Calculations on CoMnS2 (#122) with HSE06 yield a calculated E_g^dir of 2.72 eV.
Calculations on CsPt3IrTe2S6 (P-3m1) with r2SCAN+rVV10 yield an average volume per atom of 27.6 Å³/atom.
With r2SCAN, we obtain for Ti2Ge (P63/mmc) a largest atomic magnetic moment of 0.41 Bohr magnetons, a spontaneous magnetization of 0.00 T, an absolute value of the spin polarization at E_F of 0.00 % and a magnetic energy difference ΔE = E_other − E_FM (lowest-energy other order) of -7 meV per magnetic atom.
With HSE06+D3, we obtain for Y4Bi2S9 (C2/m) an average volume per atom of 24.4 Å³/atom.
With r2SCAN, we obtain for Fe2Co2GaTe (#174) an E_f of 0.03 eV/atom.
Calculations on NaBaAgSiO4 (#113) with r2SCAN yield an average volume per atom of 14.4 Å³/atom.
With r2SCAN+rVV10, we obtain for In5O5(OH)Cl4 (#11) a ρ_calc of 4.85 g/cm³, an E_hull (compound itself excluded from the hull) of 30 meV/atom and an E_coh of 4.01 eV/atom.
With r2SCAN+rVV10, we obtain for an Ag interstitial defect in Rb4Tl2PbHg8CdS16 (#22) a binding energy E_b of one inserted Ag atom of -0.28 eV and a relaxation volume Ω_rel of an interstitial silver atom of 28.1 Å^3.